{"compound": "C6H10N3O11P2Tb", "space_group": "C2/c", "method": "r²SCAN+rVV10", "me* [m0]": 15.00}